DFT results

formula, space group, functional, calculated Eg [eV]
Pt₃Ti₃Ge₂Si, I4̄m2, WC, 0.89